Calculated properties

HSE06 ΔSCF on r2SCAN+rVV10 geometries run on α-cristobalite SiO2(101) with 4.9 single silanols per nm², C atom (in C12H29HfN3; bonded to 2 H, N and C; one of 5 alike) of the adsorbed product of the step O-Hf(NEt2)3* + H → O-Hf(NEt2)2(NEtCHMe)* + H2 (earlier: Hf(NEt2)4 binds at O-H and loses NEt2 as HNEt2), coverage 0.61 per nm² (remark: not checked against measurements; the product may have lower forms) finished: core-level C 1s binding-energy shift (relative to C bonded to 2 H, N and C in gaseous Hf(NEt2)4) = 0.11 eV